Simulation summary

amorphous InGaZnO4 with 6.9 OH per nm², band of the C-H stretch of CH bonded to two C and O (one mode per cell) at the reacting site after the step O-AlMe(OiPr)* + H2O → O-Al(OH)(OiPr)* + CH4 (earlier: AlMe2(OiPr) monomer binds at O-H and loses Me as CH4), 1.2 nm² cell by r2SCAN+rVV10 (remark: not checked against measurements; one small patch, and a learned potential made the glass; the product may have lower forms) → infrared intensity I$_{⊥}$ (per cell, field perpendicular to the surface plane) 1.5 km/mol
product complex of the vapor-phase ligand redistribution Mo(CH$_{3}$)$_{2}$F$_{4}$ + Al(CH$_{3}$)$_{3}$ → Mo(CH$_{3}$)$_{3}$F$_{3}$ + Al(CH$_{3}$)$_{2}$F, multiplicity = 1 by PW6B95-D3(BJ)//ωB97X-D3(BJ) (remark: not checked against measurements) → ΔH(298 K) relative to separated reactants -208.6 kJ/mol
rutile SnO$_{2}$ (P4$_{2}$/mnm), Ru interstitial migration, path: the lowest for long-range travel, charge +2 by r²SCAN (remark: a change of spin could lower the barrier; a rival form or path lies close; the supercell may bias an open shell's anisotropy; not checked against measurements) → migration barrier at a hydrostatic volumetric strain of -1.5% 1.845 eV, migration barrier at a hydrostatic volumetric strain of +1.5% 1.707 eV, activation energy for migration under -2% biaxial strain in the (001) plane 1.511 eV, activation energy for migration under +2% biaxial strain in the (001) plane 2.123 eV, diffusion barrier for the most favourable orientation under uniaxial [100] loading, strain -1% 1.850 eV, diffusion barrier for the most favourable orientation under uniaxial [100] loading, strain +1% 1.911 eV
diamond-cubic Ge (Fd$\bar{3}$m), interstitial Ti atom (Ti$_{\mathrm{i}}$), at the measured lattice, charge +1, spin 3/2, about Td symmetry, nucleus: Ge with 4 Ge at 2.44 to 2.45 Å, 4.71 Å from the atom with the most spin, mean of 12 alike by DD-PBE0 on HSE06 geometries → local spin population from Voronoi analysis 0.006 electrons
cubic RhAl (Pm$\bar{3}$m), vacancy-mediated migration of Si, solute Si substituted for Rh plus an Rh vacancy as the starting pair, whose minimum-energy configuration has Si on the Al site, rich conditions bounded by the pure elements or by vacancies forming spontaneously, ignoring competing phases by RPBE on r2SCAN geometries (remark: the same calculation in r2SCAN missed its lab check; an upper bound; diffusion in real samples may be far faster) → diffusion activation energy at the equilibrium vacancy concentration under Rh-rich conditions 4.11 eV, diffusion activation energy at the equilibrium vacancy concentration under Al-rich conditions 2.52 eV
clean Ni(111), reaction N2H4 → NH2* + NH2* (dissociative adsorption), 0.83 nm² supercell by r2SCAN+rVV10 → R(N-N) in the transition-state geometry, bond broken 2.01 Å, ν$_{i}$(TS), lower bound 506 cm⁻¹
interstitial H near the interface of ZrO2/SiO2 on Si(001), 1.6 Å into the amorphous ZrO2 from interface 3, the second interface of SiO2 with ZrO2, bonded to 1 O at charge +1, bonded to 2 Zr at charge -1 by TASK (remark: one site in one model; its depth differs with its charge; the same calculation in HSE06 missed its lab check) → E(+1/-1) − E$_{V}$, with E$_{V}$ of Si 0.35 eV
hydroxylated monoclinic HfO2(-111), with 2.3 terminal OH and 2.3 bridging OH per nm², band of the Hf-O stretch of OH bonded to two Hf (one mode per cell) at the reacting site before the step O-H* + O-MoO2Cl* → (O)2MoO2* + HCl (earlier: MoO2Cl2 binds at O-H and loses Cl as HCl), 1.3 nm² cell by rev-vdW-DF2 (remark: such values missed their lab check in r2SCAN+rVV10; other bonds also changed, which the equation doesn't show; less sure, as it couples to atoms that were held) → ω$_{harm}$ 490 cm⁻¹
gaseous TeCl(NEt2), name: chloro(diethylamido)tellurium by ωB97M-V without VV10//ωB97X-D3(BJ) → permanent dipole moment 2.65 D
hexagonal Os (P6$_{3}$/mmc), self-supporting film (orientation (0001), thickness 1.08 nm), slab of 5 atomic layers, ordered Cl adlayer (7.7 atoms/nm²) on the top surface, 300 K, transport along [1$\bar{1}$00] by RPBE on rescaled r2SCAN geometries (remark: not checked against measurements; the adsorbed atoms are so close that they probably repel and overlap) → ballistic conductance per unit width at E − E$_{F}$ = -0.2 eV 15.7 G₀/nm, ballistic conductance per unit width at E − E$_{F}$ = -0.1 eV 16.9 G₀/nm, ballistic conductance per unit width at E − E$_{F}$ = +0.1 eV 17.5 G₀/nm, ballistic conductance per unit width at E − E$_{F}$ = +0.2 eV 18.2 G₀/nm
indium at the coincidence-lattice interface of rhodium (111) with the titanium-terminated (111) face of TiN, substitutional at the most loosely packed Rh site, 1.00 nm² per solute, 16:13 supercell matching, rotation 13.9°, in-plane strain in TiN of -0.4% and -0.4% by r²SCAN (remark: not checked against measurements; an idealized interface, with no sites tried inside the TiN) → impurity segregation energy with respect to the substitutional position in bulk Rh (negative = attractive) 0.62 eV
3C-SiC, Pt at the Si position (Pt$_{\mathrm{Si}}$), 3C polytype, charge -1, spin 3/2, about Td symmetry, nucleus: Si with 4 C at 1.85 to 1.90 Å, 3.1 Å from the atom with the most spin, mean of 12 alike by DD-PBE0 on HSE06 geometries → local spin population from Voronoi analysis 0.032 electrons
product complex of the gas-phase ligand exchange Rh(acac)(cod) + AlH(CH3)2 → RhH(cod) + Al(acac)(CH3)2, singlet; acac: acetylacetonate, cod: 1,5-cyclooctadiene by ωB97X-D3(BJ) → distance between the Rh and O atoms whose bond is broken in the reaction 3.34 Å, Mayer bond order of the Rh–O bond broken in the reaction 0.00, distance between the Al and H atoms whose bond is broken in the reaction 1.89 Å, Mayer bond order of the Al–H bond broken in the reaction 0.33, distance between the Rh and H atoms that become bonded in the reaction 1.64 Å, Mayer bond order of the new Rh–H bond made by the reaction 0.64
H/Si$_{0.5}$Ge$_{0.5}$(100)-(2×1) at a coverage of one H on each dimer atom, etch step (*GeH)(*Si)2Si(OH) + H2O(g) + H2O(g) → (*Si)2Si(OH)2 + *GeH2 + H2O(g) (H2O breaking the Si-Ge dimer bond, with a second H2O as the proton's relay), attack on the 2.47 Å bond of Si, initial distances to O, Si, Si and Ge of 1.66, 2.35, 2.36 and 2.47 Å respectively, 1.22 nm² slab cell by r2SCAN+rVV10 (remark: one random arrangement of the alloy) → product Si-O bond length (new bond) 1.65 Å, product Ge-H bond length (new bond) 1.53 Å
gas-phase dissociative ionization e⁻ + SeMe(tBu) → SeMe + tBu⁺ + 2 e⁻ by CCSD(T)//ωB97X-D3(BJ) (remark: not checked against measurements) → minimum energy thermochemically required for the reaction at 0 K 9.35 eV
formation of SiH$_{2}$Cl* and H* from SiH$_{3}$Cl* on the Co/Si-terminated CoSi(100) slab with Cl preadsorbed at an areal density of 8.5 nm⁻², supercell area of 1.17 nm² by rev-vdW-DF2 (remark: this method missed its lab check on clean surfaces' barriers; the surface itself rearranges; it binds differently on the clean surface) → ΔΔE_TS (covered − clean, each vs. gas phase) 1.80 eV